First-principles data

compound	case	theory	work function [eV]
MoCr	(110) film, about 10 Å thick, with Ti for the outermost Cr	r2SCAN	4.90